{"formula": "(1 0 1) Mo5Ta2 surface", "sg": "I4/mmm", "case": "9.4 Å thin film", "xc": "r2SCAN meta-GGA", "E_surf [J/m²]": 3.60}